DFT results

## Mo6Ti (space group No. 69), (010) surface plane, 11.1 Å thick film
r2SCAN meta-GGA results
surface formation energy: 2.88 J m-2

## TaMoSi (space group Pnma), (100) surface, 10.2 Å film
vdW-DF2 results
surface formation energy: 2.44 J m-2